r2SCAN+rVV10 gives Ta₂CSb₂ (space group R3̄m) an E_exf of 23.6 meV/Å², an exfoliation energy per atom of 43 meV/atom, an exfoliation energy E_exf referenced to a more stable stacking sequence of 28.5 meV/Å², a monolayer DOS at E_F of 0.41 per eV per atom and a monolayer work function of 4.56 eV.